Simulation summary

scalar-relativistic r²SCAN run on isolated system of one neutral nickel atom and one neutral yttrium atom, unrestricted formalism, lowest electronic state obtained finished: expectation value of S² (2 Å apart) = 0.77
scalar-relativistic r²SCAN run on isolated system of one neutral sodium atom and one neutral potassium atom, unrestricted formalism, lowest electronic state obtained finished: expectation value of S² (1.5 Å apart) = 0.00, expectation value of S² (1.6 Å apart) = 0.00, expectation value of S² (1.8 Å apart) = 0.00, expectation value of S² (2 Å apart) = 0.00, expectation value of S² (2.2 Å apart) = 0.00, expectation value of S² (2.4 Å apart) = 0.00
scalar-relativistic r²SCAN run on an isolated pair of neutral F and Ne atoms, lowest electronic state found, spin-unrestricted finished: expectation value of S² (0.3 Å apart) = 8.75, expectation value of S² (0.35 Å apart) = 8.75, expectation value of S² (0.4 Å apart) = 3.77, expectation value of S² (0.45 Å apart) = 0.87, expectation value of S² (0.5 Å apart) = 0.75, expectation value of S² (0.6 Å apart) = 0.75
scalar-relativistic r²SCAN run on isolated system of one neutral copper atom and one neutral tantalum atom, unrestricted formalism, lowest electronic state obtained finished: expectation value of S² (1.4 Å apart) = 6.04, expectation value of S² (1.5 Å apart) = 6.01, expectation value of S² (1.6 Å apart) = 6.02, expectation value of S² (1.8 Å apart) = 6.02, expectation value of S² (2 Å apart) = 6.02, expectation value of S² (2.2 Å apart) = 6.02
scalar-relativistic r²SCAN run on single gas-phase pair of neutral K atoms, unrestricted formalism, lowest electronic state obtained finished: expectation value of S² (0.2 Å apart) = 2.40, expectation value of S² (0.25 Å apart) = 2.00, expectation value of S² (0.3 Å apart) = 2.00, expectation value of S² (0.35 Å apart) = 0.00, expectation value of S² (0.4 Å apart) = 0.00, expectation value of S² (0.45 Å apart) = 0.00
scalar-relativistic r²SCAN run on isolated system of one neutral chromium atom and one neutral barium atom, unrestricted formalism, lowest electronic state obtained finished: expectation value of S² (1.3 Å apart) = 1.00, expectation value of S² (1.4 Å apart) = 1.00, expectation value of S² (1.5 Å apart) = 1.00, expectation value of S² (1.6 Å apart) = 1.00, expectation value of S² (1.8 Å apart) = 2.23, expectation value of S² (2 Å apart) = 6.25
scalar-relativistic r²SCAN run on isolated system of one neutral bromine atom and one neutral iodine atom, unrestricted formalism, lowest electronic state obtained finished: expectation value of S² (1.3 Å apart) = 0.00, expectation value of S² (1.4 Å apart) = 0.00, expectation value of S² (1.5 Å apart) = 0.00, expectation value of S² (1.6 Å apart) = 0.00, expectation value of S² (1.8 Å apart) = 0.00, expectation value of S² (2 Å apart) = 0.00
scalar-relativistic r²SCAN run on isolated system of one neutral boron atom and one neutral zirconium atom, unrestricted formalism, lowest electronic state obtained finished: expectation value of S² (0.4 Å apart) = 0.75, expectation value of S² (0.45 Å apart) = 0.75, expectation value of S² (0.5 Å apart) = 0.76, expectation value of S² (0.6 Å apart) = 0.76, expectation value of S² (0.7 Å apart) = 0.76, expectation value of S² (0.8 Å apart) = 0.76
scalar-relativistic r²SCAN run on isolated system of one neutral aluminum atom and one neutral xenon atom, unrestricted formalism, lowest electronic state obtained finished: expectation value of S² (3.25 Å apart) = 0.76, expectation value of S² (3.5 Å apart) = 0.76
scalar-relativistic r²SCAN run on isolated system of one neutral technetium atom and one neutral iridium atom, unrestricted formalism, lowest electronic state obtained finished: expectation value of S² (1.4 Å apart) = 2.01, expectation value of S² (1.5 Å apart) = 2.01, expectation value of S² (1.6 Å apart) = 2.01, expectation value of S² (1.8 Å apart) = 2.01, expectation value of S² (2 Å apart) = 6.06
scalar-relativistic r²SCAN run on isolated system of one neutral sodium atom and one neutral argon atom, unrestricted formalism, lowest electronic state obtained finished: expectation value of S² (2.6 Å apart) = 0.75, expectation value of S² (2.8 Å apart) = 0.75, expectation value of S² (3 Å apart) = 0.75, expectation value of S² (3.25 Å apart) = 0.75
scalar-relativistic r²SCAN run on isolated system of one neutral yttrium atom and one neutral mercury atom, unrestricted formalism, lowest electronic state obtained finished: expectation value of S² (1.4 Å apart) = 3.76, expectation value of S² (1.5 Å apart) = 3.76, expectation value of S² (1.6 Å apart) = 3.76, expectation value of S² (1.8 Å apart) = 3.76, expectation value of S² (2 Å apart) = 3.76, expectation value of S² (2.2 Å apart) = 3.76
scalar-relativistic r²SCAN run on isolated system of one neutral phosphorus atom and one neutral lanthanum atom, unrestricted formalism, lowest electronic state obtained finished: expectation value of S² (1.2 Å apart) = 2.01, expectation value of S² (1.3 Å apart) = 2.00, expectation value of S² (1.4 Å apart) = 2.00, expectation value of S² (1.5 Å apart) = 0.74, expectation value of S² (1.6 Å apart) = 0.52, expectation value of S² (1.8 Å apart) = 0.04
scalar-relativistic r²SCAN run on isolated system of one neutral boron atom and one neutral yttrium atom, unrestricted formalism, lowest electronic state obtained finished: expectation value of S² (1.5 Å apart) = 0.00, expectation value of S² (1.6 Å apart) = 0.00, expectation value of S² (1.8 Å apart) = 2.02, expectation value of S² (2 Å apart) = 6.00
scalar-relativistic r²SCAN run on isolated system of one neutral aluminum atom and one neutral titanium atom, unrestricted formalism, lowest electronic state obtained finished: expectation value of S² (0.45 Å apart) = 0.76, expectation value of S² (0.5 Å apart) = 0.76, expectation value of S² (0.6 Å apart) = 0.76, expectation value of S² (0.7 Å apart) = 0.76, expectation value of S² (0.8 Å apart) = 3.77, expectation value of S² (0.9 Å apart) = 8.85
scalar-relativistic r²SCAN run on isolated system of one neutral potassium atom and one neutral antimony atom, unrestricted formalism, lowest electronic state obtained finished: expectation value of S² (1.2 Å apart) = 0.00, expectation value of S² (1.3 Å apart) = 0.00, expectation value of S² (1.4 Å apart) = 0.00, expectation value of S² (1.5 Å apart) = 0.00, expectation value of S² (1.6 Å apart) = 0.00, expectation value of S² (1.8 Å apart) = 0.00
scalar-relativistic r²SCAN run on isolated system of one neutral iron atom and one neutral gallium atom, unrestricted formalism, lowest electronic state obtained finished: expectation value of S² (1.2 Å apart) = 3.83, expectation value of S² (1.3 Å apart) = 3.83, expectation value of S² (1.4 Å apart) = 3.84, expectation value of S² (1.5 Å apart) = 3.86, expectation value of S² (1.6 Å apart) = 3.90, expectation value of S² (1.8 Å apart) = 4.07
scalar-relativistic r²SCAN run on isolated system of one neutral cadmium atom and one neutral thallium atom, unrestricted formalism, lowest electronic state obtained finished: expectation value of S² (0.4 Å apart) = 0.76, expectation value of S² (0.45 Å apart) = 0.75, expectation value of S² (0.5 Å apart) = 0.76, expectation value of S² (0.6 Å apart) = 3.76, expectation value of S² (0.7 Å apart) = 0.76, expectation value of S² (0.8 Å apart) = 0.75
scalar-relativistic r²SCAN run on isolated system of one neutral vanadium atom and one neutral cobalt atom, unrestricted formalism, lowest electronic state obtained finished: expectation value of S² (1.1 Å apart) = 2.01, expectation value of S² (1.2 Å apart) = 2.01, expectation value of S² (1.3 Å apart) = 2.03, expectation value of S² (1.4 Å apart) = 2.06, expectation value of S² (1.5 Å apart) = 2.12, expectation value of S² (1.6 Å apart) = 2.20
scalar-relativistic r²SCAN run on isolated system of one neutral vanadium atom and one neutral silver atom, unrestricted formalism, lowest electronic state obtained finished: expectation value of S² (1.2 Å apart) = 6.06, expectation value of S² (1.3 Å apart) = 6.01, expectation value of S² (1.4 Å apart) = 6.01, expectation value of S² (1.5 Å apart) = 6.01, expectation value of S² (1.6 Å apart) = 6.02, expectation value of S² (1.8 Å apart) = 6.02
scalar-relativistic r²SCAN run on isolated system of one neutral germanium atom and one neutral niobium atom, unrestricted formalism, lowest electronic state obtained finished: expectation value of S² (0.3 Å apart) = 0.76, expectation value of S² (0.35 Å apart) = 0.77, expectation value of S² (0.4 Å apart) = 0.76, expectation value of S² (0.45 Å apart) = 0.75, expectation value of S² (0.5 Å apart) = 0.75, expectation value of S² (0.6 Å apart) = 0.76
scalar-relativistic r²SCAN run on isolated system of one neutral silver atom and one neutral mercury atom, unrestricted formalism, lowest electronic state obtained finished: expectation value of S² (2.6 Å apart) = 0.76
scalar-relativistic r²SCAN run on isolated system of one neutral boron atom and one neutral palladium atom, unrestricted formalism, lowest electronic state obtained finished: expectation value of S² (0.4 Å apart) = 0.77, expectation value of S² (0.45 Å apart) = 0.77, expectation value of S² (0.5 Å apart) = 0.77, expectation value of S² (0.6 Å apart) = 0.79, expectation value of S² (0.7 Å apart) = 0.75, expectation value of S² (0.8 Å apart) = 0.75
scalar-relativistic r²SCAN run on isolated system of one neutral cobalt atom and one neutral indium atom, unrestricted formalism, lowest electronic state obtained finished: expectation value of S² (0.7 Å apart) = 0.00, expectation value of S² (0.8 Å apart) = 2.02, expectation value of S² (0.9 Å apart) = 2.05, expectation value of S² (1 Å apart) = 2.02, expectation value of S² (1.1 Å apart) = 2.02, expectation value of S² (1.2 Å apart) = 0.00
scalar-relativistic r²SCAN run on isolated system of one neutral calcium atom and one neutral yttrium atom, unrestricted formalism, lowest electronic state obtained finished: expectation value of S² (2 Å apart) = 3.82, expectation value of S² (2.2 Å apart) = 3.78, expectation value of S² (2.4 Å apart) = 3.83, expectation value of S² (2.6 Å apart) = 1.90, expectation value of S² (2.8 Å apart) = 1.93
scalar-relativistic r²SCAN run on isolated system of one neutral nickel atom and one neutral iodine atom, unrestricted formalism, lowest electronic state obtained finished: expectation value of S² (1.3 Å apart) = 0.75, expectation value of S² (1.4 Å apart) = 0.75, expectation value of S² (1.5 Å apart) = 0.76, expectation value of S² (1.6 Å apart) = 0.76, expectation value of S² (1.8 Å apart) = 0.76, expectation value of S² (2 Å apart) = 0.77
scalar-relativistic r²SCAN run on isolated system of one neutral technetium atom and one neutral mercury atom, unrestricted formalism, lowest electronic state obtained finished: expectation value of S² (1.5 Å apart) = 3.76, expectation value of S² (1.6 Å apart) = 3.87, expectation value of S² (1.8 Å apart) = 3.90, expectation value of S² (2 Å apart) = 8.82, expectation value of S² (2.2 Å apart) = 8.81, expectation value of S² (2.4 Å apart) = 8.81
scalar-relativistic r²SCAN run on isolated system of one neutral argon atom and one neutral barium atom, unrestricted formalism, lowest electronic state obtained finished: expectation value of S² (3.25 Å apart) = 0.00, expectation value of S² (3.5 Å apart) = 0.00, expectation value of S² (3.75 Å apart) = 0.00, expectation value of S² (4 Å apart) = 0.16
scalar-relativistic r²SCAN run on isolated system of one neutral nitrogen atom and one neutral mercury atom, unrestricted formalism, lowest electronic state obtained finished: expectation value of S² (0.2 Å apart) = 0.75, expectation value of S² (0.25 Å apart) = 0.76, expectation value of S² (0.3 Å apart) = 0.76, expectation value of S² (0.35 Å apart) = 0.76, expectation value of S² (0.4 Å apart) = 0.75, expectation value of S² (0.45 Å apart) = 0.75
scalar-relativistic r²SCAN run on an isolated pair of neutral K and Sn atoms, lowest electronic state found, spin-unrestricted finished: expectation value of S² (1.2 Å apart) = 0.76, expectation value of S² (1.3 Å apart) = 0.76, expectation value of S² (1.4 Å apart) = 0.76, expectation value of S² (1.5 Å apart) = 0.76, expectation value of S² (1.6 Å apart) = 0.76, expectation value of S² (1.8 Å apart) = 0.76
scalar-relativistic r²SCAN run on isolated system of one neutral magnesium atom and one neutral mercury atom, unrestricted formalism, lowest electronic state obtained finished: expectation value of S² (0.6 Å apart) = 0.00, expectation value of S² (0.7 Å apart) = 0.00, expectation value of S² (0.8 Å apart) = 2.01, expectation value of S² (0.9 Å apart) = 6.00, expectation value of S² (1 Å apart) = 6.00, expectation value of S² (1.1 Å apart) = 2.31
scalar-relativistic r²SCAN run on isolated system of one neutral chlorine atom and one neutral iridium atom, unrestricted formalism, lowest electronic state obtained finished: expectation value of S² (0.3 Å apart) = 0.00, expectation value of S² (0.35 Å apart) = 0.00, expectation value of S² (0.4 Å apart) = 0.00, expectation value of S² (0.45 Å apart) = 0.00, expectation value of S² (0.5 Å apart) = 0.00, expectation value of S² (0.6 Å apart) = 0.00